Calculations on barium-doped HfO₂, monoclinic P21/c polymorph, 3.12% cation-site substitution, 1.56% of O sites vacant as compensation (clamped to the polar phase's (111) plane at -2% biaxial strain, in its own lowest orientation, one quasi-random Hf31BaO63 cell) with r²SCAN (remark: not checked against measurements; the monoclinic phase is strongly distorted) yield a ΔE vs. polar Pca21 film of 4.8 meV per formula unit.

Calculations on antipolar orthorhombic (Pbca) ZrO2 with Ce on 6.25% of the cation sites (clamped to the polar phase's (111) plane at -3% biaxial strain, in its own lowest orientation, one quasi-random Zr30Ce2O64 cell) with r2SCAN+rVV10 (remark: not checked against measurements) yield a ΔE vs. polar Pca21 film of -13.1 meV per formula unit.

Calculations on strontium-doped ZrO₂, monoclinic P21/c polymorph, 3.12% cation-site substitution, 1.56% of O sites vacant as compensation (clamped to the polar phase's (001) plane at +2% biaxial strain, in its own lowest orientation, one quasi-random Zr31SrO63 cell) with DFT-LDA (remark: not checked against measurements) yield a ΔE vs. polar Pca21 film of -56.5 meV per formula unit.

Calculations on monoclinic (P21/c) Hf0.5Zr0.5O2 with Ge on 6.25% of the cation sites (clamped to the polar phase's (001) plane at -3% biaxial strain, in its own lowest orientation, one quasi-random Hf15Zr15Ge2O64 cell) with DFT-LDA (remark: not checked against measurements) yield a ΔE vs. polar Pca21 film of -48.6 meV per formula unit.

With r²SCAN, we obtain for tetragonal (P42/nmc) HfO2 with Ce on 6.25% of the cation sites (clamped to the polar phase's (111) plane at +3% biaxial strain, in its own lowest orientation, one quasi-random Hf30Ce2O64 cell) (remark: the same calculation in r2SCAN+rVV10 missed its lab check; the tetragonal cell is distorted, and is tetragonal only on average) a ΔE vs. polar Pca21 film of 7.3 meV per formula unit.

Calculations on antipolar orthorhombic Pbca ZrO₂ with a titanium cation fraction of 6.25% (clamped to the polar phase's (001) plane at -2% biaxial strain, in its own lowest orientation, one quasi-random Zr30Ti2O64 cell) with r²SCAN (remark: not checked against measurements) yield a ΔE vs. polar Pca21 film of -24.7 meV per formula unit.

Calculations on polar Pca2₁ Hf₀.₅Zr₀.₅O₂ containing Al on 6.25% of cation sites together with compensating O-site vacancies on 1.56% of O sites (clamped to the polar phase's (111) plane at +2% biaxial strain, in its own lowest orientation, one quasi-random Hf15Zr15Al2O63 cell) with r²SCAN (remark: not checked against measurements) yield a ΔE vs. polar Pca21 film of 0.0 meV per formula unit.

Calculations on antipolar orthorhombic (Pbca) HfO2 with Si on 6.25% of the cation sites (clamped to the polar phase's (111) plane at +1% biaxial strain, in its own lowest orientation, one quasi-random Hf30Si2O64 cell) with r2SCAN+rVV10 (remark: not checked against measurements) yield a ΔE vs. polar Pca21 film of 24.3 meV per formula unit.

Calculations on monoclinic (P21/c) HfO2 with Al on 6.25% of the cation sites and compensating vacancies on 1.56% of the O sites (clamped to the polar phase's (111) plane at +1% biaxial strain, in its own lowest orientation, one quasi-random Hf30Al2O63 cell) with r2SCAN+rVV10 (remark: not checked against measurements; the monoclinic phase is strongly distorted) yield a ΔE vs. polar Pca21 film of 31.1 meV per formula unit.

With DFT-LDA, we obtain for monoclinic (P21/c) ZrO2 with Y on 6.25% of the cation sites and compensating vacancies on 1.56% of the O sites (clamped to the polar phase's (001) plane at -1% biaxial strain, in its own lowest orientation, one quasi-random Zr30Y2O63 cell) (remark: not checked against measurements) a ΔE vs. polar Pca21 film of -15.8 meV per formula unit.

With r2SCAN+rVV10, we obtain for polar orthorhombic (Pca21) ZrO2 with Sc on 6.25% of the cation sites and compensating vacancies on 1.56% of the O sites (clamped to the polar phase's (001) plane at -3% biaxial strain, in its own lowest orientation, one quasi-random Zr30Sc2O63 cell) (remark: not checked against measurements) a ΔE vs. polar Pca21 film of -61.6 meV per formula unit.

With HSE06 on r2SCAN+rVV10 geometries, we obtain for polar Pca2₁ HfO₂ containing Mg on 3.12% of cation sites together with compensating O-site vacancies on 1.56% of O sites (clamped to the polar phase's (111) plane at +3% biaxial strain, in its own lowest orientation, one quasi-random Hf31MgO63 cell) (remark: not checked against measurements) a ΔE vs. polar Pca21 film of 0.0 meV per formula unit.

With DFT-LDA, we obtain for tetragonal (P42/nmc) HfO2 (clamped to the polar phase's (111) plane at 0% biaxial strain, in its own lowest orientation) (remark: the same calculation in r2SCAN+rVV10 missed its lab check) a ΔE vs. polar Pca21 film of 69.6 meV per formula unit.

With DFT-LDA, we obtain for polar orthorhombic (Pca21) HfO2 with Ca on 3.12% of the cation sites and compensating vacancies on 1.56% of the O sites (clamped to the polar phase's (001) plane at +3% biaxial strain, in its own lowest orientation, one quasi-random Hf31CaO63 cell) (remark: not checked against measurements) a ΔE vs. polar Pca21 film of -25.8 meV per formula unit.

With HSE06 on r2SCAN+rVV10 geometries, we obtain for monoclinic ZrO₂ (P21/c) alloyed with Si at 6.25% of the metal sites (clamped to the polar phase's (111) plane at -2% biaxial strain, in its own lowest orientation, one quasi-random Zr30Si2O64 cell) (remark: not checked against measurements; the polar phase is strongly distorted; the monoclinic phase is strongly distorted) a ΔE vs. polar Pca21 film of -29.6 meV per formula unit.

Calculations on orthorhombic antipolar Hf₀.₅Zr₀.₅O₂ (space group No. 61, Pbca) containing gadolinium on 6.25% of its cation sites and charge-balancing oxygen vacancies on 1.56% of its O sites (clamped to the polar phase's (111) plane at +1% biaxial strain, in its own lowest orientation, one quasi-random Hf15Zr15Gd2O63 cell) with GGA-PBEsol (remark: not checked against measurements) yield a ΔE vs. polar Pca21 film of -9.0 meV per formula unit.